(0001)-oriented α-Al2O3 with its surface hydroxylated to 15.3 bridging OH per nm², O atom (in C13H17HfO; bonded to C and Hf; accepting an H bond from O) of the adsorbed product of the step O-H* + Hf(MeCp)2Me(OMe) → O-Hf(MeCp)2(OMe)* + CH4, surface coverage 0.73 nm⁻² | PBEsol ΔSCF on r²SCAN+rVV10 geometries (remark: not checked against measurements; the product may have lower forms) | core-level O 1s binding-energy shift (relative to O bonded to C and Hf in gaseous Hf(MeCp)2Me(OMe)): -1.16 eV